sinoite (Si$_{2}$N$_{2}$O), $\mathrm{P_{Si}}$–$\mathrm{B_{Si}}$ pair, charge -1, spin 1/2, about C1 symmetry, nucleus: N with 1 P at 1.73 Å and 2 Si at 1.73 to 1.74 Å, 1.73 Å from the atom with the most spin
functional: DD-PBE0 on HSE06 geometries
remark: this charge is never the stable one
isotropic hyperfine parameter A$_{iso}$ of ¹⁴N: 47.0 MHz
¹⁴N anisotropic hyperfine constant b (A∥ = a + 2b): 2.82 MHz
¹⁴N NQCC: -2.86 MHz
net spin within the atom's Voronoi cell: 0.075 electrons